Calculations on a Zn atom (neighbours O at 2.04, 2.06, 2.06, 2.15 and 2.17 Å; nearest metal Zn at 2.66 Å) in amorphous InZnO_x (In/Zn = 1/3) (defect-free, quenched sample 3) with LAK ΔSCF on r2SCAN geometries (remark: not checked against measurements; a learned potential made the glass) yield a zinc 2p core-level binding energy minus its mean value in the film without defects of 0.25 eV.
Calculations on polar orthorhombic (Pca21) Hf0.5Zr0.5O2 with Y on 6.25% of the cation sites and compensating vacancies on 1.56% of the O sites ((111) film at -1% biaxial strain, one quasi-random Hf15Zr15Y2O63 cell, single domain, axis 1 the long one and 3 along the polarization as counted from fluorite) with r2SCAN+rVV10 (remark: not checked against measurements) yield a piezoelectric modulus e33 of -1.53 C/m2, a piezoelectric modulus e31 of -1.04 C/m2, a piezoelectric modulus e32 of -1.57 C/m2, a piezoelectric modulus e15 of -0.13 C/m2 and a piezoelectric modulus e24 of 0.68 C/m2.
With harmonic transition-state theory on r2SCAN+rVV10//rev-vdW-DF2, we obtain for B atom transfer from adsorbed BBB to the Si-terminated (112) surface of tetragonal MoSi₂, leaving B2* (remark: the same calculation in rev-vdW-DF2 missed its lab check on barriers; the saddle has no imaginary mode on a rigid slab; the surface itself rearranges; the barrier may be too low, as DFT didn't follow the whole path) a 200 °C forward rate constant, log10(k/s⁻¹) of 1.3, a 300 °C forward rate constant, log10(k/s⁻¹) of 3.3 and a 400 °C forward rate constant, log10(k/s⁻¹) of 4.7.
With LAK on r2SCAN geometries, we obtain for an O atom (bonded to 3 In and 1 Ga at 1.85 to 2.44 Å) in amorphous multicomponent oxide with In, Ga and Zn cations in a mole ratio of 2:2:1 (defect-free, quenched sample 7) (remark: such values missed their lab check; a learned potential made the glass) a ¹⁷O quadrupole coupling C_Q (eQV_zz/h) of 2.33 MHz.
Calculations on SiH₂ on Si-terminated TiSi(210) (b < c < a setting) with rev-vdW-DF2 (remark: this method missed its lab check) yield a ΔE_form (ref. SiH₄(g) and H₂(g)) of -0.64 eV.
With optB88-vdW//rev-vdW-DF2, we obtain for CCHCHC(C)C* dissociation into CCHCHCC* and C* on Ru(10-15) (remark: the same calculation in rev-vdW-DF2 missed its lab check) an energy barrier for the surface reaction from the adsorbed initial state of 1.19 eV.
Calculations on gaseous SiH(OMe)3 (name: trimethoxysilane) with ωB97M-V//ωB97X-D3(BJ) yield an O 2p character of the vertically ionized orbital of 74 %, a H 1s character of the vertically ionized orbital of 18 %, a C 2p character of the vertically ionized orbital of 7 % and a root-mean-square (RMS) radius of the orbital from which the electron is removed in vertical ionization of 2.0 Å.
With r2SCAN+rVV10, we obtain for MeSO3H adsorbed on hydroxylated α-Al2O3(0001), with 15.3 bridging OH per nm² (coverage 0.73 per nm², intact) (remark: at best metastable, as a reacted form is lower in r2SCAN+rVV10) a Q_Bader(adsorbate), net of -0.01 e and an adsorption-induced vacuum level shift of -0.35 eV.
With transition-state theory with Eckart tunneling on ωB97M-V//ωB97X-D3(BJ), we obtain for the gas-phase reaction HfCp2Cl2 + HOSiH2OSiH2OH → Hf(OSiH2OSiH2OH)Cp2Cl + HCl (path: proton relay through the neighboring OH; second reactant: a molecular model of a pair of neighbouring silanols; surface modeled: silica) (remark: not checked against measurements; the direct proton transfer may be lower) a high-pressure-limit log₁₀(reaction efficiency per collision) at 100 °C of -10.0, a high-pressure-limit log₁₀(reaction efficiency per collision) at 200 °C of -9.6, a high-pressure-limit log₁₀(reaction efficiency per collision) at 300 °C of -9.4 and a high-pressure-limit log₁₀(reaction efficiency per collision) at 400 °C of -9.3.
Calculations on the reaction Mo(CO)6 → Mo(CO)5* + CO* at a full inhibitor layer of N,N-dimethylaniline (bound by PhNMe2 → C8H10N* + ½ H2; 2.0 per nm²), less one molecule per cell, on clean W(110) (1.48 nm² cell) with rev-vdW-DF2//r2SCAN+rVV10 (remark: not checked against measurements; from a constrained structure, not a true saddle; other bonds change too) yield an apparent activation energy relative to the separated reactants of -4.71 eV and a ΔE_TS, inhibited minus uninhibited surface, each at its best site of 0.14 eV.
With HSE06-D3(BJ)//r2SCAN+rVV10 with a CCSD(T) cluster correction, we obtain for the etch step (*Si)Si(OH)3 + H2O(g) + H2O(g) → *SiH + H2O(g) + Si(OH)4(g) (H2O breaking the last Si-Si back bond, with a second H2O as the proton's relay; once the site has reacted with 2 H2O) on Si₀.₅Ge₀.₅(100)(2×1) with two H per dimer (one on each atom) (at the Si that starts bonded to O at 1.63, O at 1.64, O at 1.65 and Si at 2.36 Å, whose 2.36 Å bond breaks, 1.22 nm² cell) (remark: r2SCAN+rVV10 missed its lab check on barriers; one random arrangement of the alloy) an activation barrier relative to the adsorbed reactants of 1.15 eV and an E_TS (relative to separated reactants) of 0.28 eV.
Calculations on the etch step *MoOCl2 + *Cl → MoOCl3(g) (the Mo is an adatom, and takes Cl from the terrace) on Mo(110) with 5.4 Cl per nm² on its terrace (1.12 nm² cell) with rev-vdW-DF2//r2SCAN+rVV10 (remark: not checked against measurements; a structure isn't fully relaxed; the saddle may be that of another motion) yield an energy barrier referenced to an intermediate of 0.37 eV and an energy barrier of the back reaction from an intermediate of 0.27 eV.
Calculations on electron-impact ion-pair formation from gas-phase AsO₂Cl giving AsOCl⁺ and O⁻ with ωB97M-V//ωB97X-D3(BJ) (remark: not checked against measurements; unsure, as CCSD(T) disagrees) yield a thermodynamic energy threshold E_thr at 0 K of 11.85 eV.
With HSE06 on r2SCAN+rVV10 geometries, we obtain for B3 (zinc blende) Al₀.₇₅Sc₀.₂₅N substitutionally doped with 4.17 cation% Be and 4.17 anion% O (stress-free, one quasi-random Al34Sc12Be2N46O2 cell) (remark: not checked against measurements) an energy relative to the wurtzite phase of 105.2 meV per formula unit.
Calculations on an O atom (neighbours Ga at 1.89 Å (which has 4 O), Ga at 1.92 Å (3 O), Ga at 1.98 Å (5 O); 2.08 Å from the defect) at an O vacancy holding one H (charge -1; as H on metal; the missing O was bonded to 3 Ga; nearest metals Ga at 1.4 Å, Zn at 2.0 Å, Ga at 2.3 Å, Zn at 3.0 Å and Ga at 3.2 Å) in amorphous multicomponent oxide with In, Ga and Zn cations in a mole ratio of 1:2:1 with r2SCAN ΔSCF (remark: not checked against measurements; a learned potential made the glass; metals trap two of the electrons, and in HSE06 such forms are almost never as stable as charge +1; without the cell's charged background, about 0.2 eV higher per unit of positive charge) yield an oxygen 1s core-level binding energy minus its mean value in the film without defects of 0.31 eV.
With binary-encounter-Bethe (BEB) theory on Hartree-Fock orbitals with an ωB97M-V threshold, we obtain for gaseous WCl2Br (name: bromodichlorotungsten) (remark: not checked against measurements; Hartree-Fock's electronic state may differ from DFT's) a k_ion (Maxwellian electrons, k_BT = 2 eV) of 3.5e-16 m³/s, a k_ion (Maxwellian electrons, k_BT = 3 eV) of 2.9e-15 m³/s, a k_ion (Maxwellian electrons, k_BT = 5 eV) of 2e-14 m³/s and a k_ion (Maxwellian electrons, k_BT = 10 eV) of 1e-13 m³/s.